First-principles data

## Br3 Sb1 (space group No. 148), two-dimensional (2D) nanosheet, layer count 2
LDA results
ionization energy: 7.08 eV